Computed values

formula & space group & system & functional & remark & substitution energy E$_{sub}$ [eV] \\
\hline
Hf4NiSi & I422 & Pt substituting for Ni, 1 in 4 & r²SCAN & - & -1.36 \\
Mo$_3$Te$_4$ & R$\bar{3}$, No. 148 & Cu substitutional on Mo, 1 in 12 & HSE & doubtful: the cell isn't fully relaxed & 1.18 \\
Mg4YCu & Cmmm & Mn substituting for Mg (site 6 of 6), 1 in 32 & GGA-PBEsol & - & 1.22 \\
Mo$_2$NdO$_8$Tl & P4/nnc, No. 126 & vanadium substitutional on Mo, 1 in 4 & MS-PBEl & doubtful: it includes the strain energy of another functional's geometry & 0.69 \\